| Formula | Space group | Case | Functional | Work function Φ [eV] |
|---|---|---|---|---|
| TaSiP | P4/nmm | (100) surface, 6.8 Å film | mBEEF | 4.76 |
| InGa4Al | C2/m, No. 12 | (010) surface plane, film thickness 9.6 Å | HSE | 4.29 |